r²SCAN gives GaZn2 (I4/mmm, #139) a modulus of the gallium nuclear quadrupole coupling e²Qq/h of 44.4 MHz and a highest ν_NQR(Ga) of 22.2 MHz. r²SCAN predicts that AlCu6 (R-3, #148) has a modulus of the aluminum nuclear quadrupole coupling e²Qq/h of 0.718 MHz and a highest ν_NQR(Al) of 0.215 MHz.